Calculated properties

According to MS1, the K_{Ba} defect in rhombohedral BaCaPtAl (R3m) (1 out of 7) (remark: doubtful: it includes the strain energy of another functional's geometry) has a substitution energy of 0.68 eV.
According to PET-MAD-S 1.6 (machine-learned potential), cubic LaYAg2 (110) (Fm-3m) (t_film = 13.0 Å) has a surface energy of 0.88 J/m².
According to GLLB-SC, Sr4Se3Te (Pmmm) has a computed band gap of 3.97 eV.
At the DFT-r2SCAN level, a neutral Al-on-Ga antisite in Zr2Pd2Cu2GaAl (P-4m2) (32-atom cell) shows a mean outward shift of the defect site's first shell of neighbours of -0.038 Å and a largest shift of a host atom of 0.040 Å.
According to r2SCAN+rVV10, monoclinic Ti2MnSe4S2 (C2/m) has a volume of 21.0 Å³ per atom.
At the rev-vdW-DF2 level, the (001) surface of K2TiBr4I2 (C2/m) (18.7 Å film) shows a computed smallest direct gap of 1.281 eV.
According to vdW-DF, monoclinic NaLiPdZnO4 (P2/m) has a volume of 11.1 Å³ per atom.
According to DFT-PBEsol, the neutral B_{i} defect in orthorhombic CoAl3 (Cmcm) (supercell of 24 atoms) has a density of states within about 0.4 eV of the Fermi level of 0.368 states/eV per atom.
At the DFT-HSE06 level, a neutral Sn vacancy (4-fold site) in Sn2In3AuS8 (R3m) (28-atom cell, from the pure elements) (remark: doubtful: it includes the strain energy of another functional's geometry) shows a formation energy of 0.58 eV.
At the PET-MAD-S 1.6 (machine-learned potential) level, monoclinic Fr2Na3Br5 (010) (C2/m) (t_film = 7.0 Å) shows a surface energy of 0.23 J/m².
At the PET-OMAD-S (machine-learned potential) level, orthorhombic TiRh2 (100) (Cmmm) (t_film = 7.6 Å) shows a surface energy of 2.50 J/m².
According to DFT-PBEsol, the (110) surface of Ir2PdGa3 (P4/mmm) (10.3 Å film) has a work function of 5.00 eV.
According to PET-OMAD-S (machine-learned potential), the Te_{As} defect in triclinic TaNb5AsP5 (P1) (1 out of 4) has a substitution energy of 1.30 eV.
At the DFT-PBEsol level, tetragonal Nb2MoSi2 (P4/mbm) shows a bulk modulus of 219 GPa.
According to rev-vdW-DF2, a sheet of WMo2S4Te2 (Cm) (1 layer) has an electron affinity of 3.81 eV.
According to MACE-MPA-0 (machine-learned potential), Heusler Co2FeGe (Fm-3m) has a volume of 11.8 Å³ per atom.